Simulation summary

Formula, Symmetry, Functional, Bulk modulus [GPa]
Pd20Ag3P6, Fm-3m, r2SCAN, 168
C14H12O2Se, "C2/c, no. 15", r²SCAN+rVV10, 14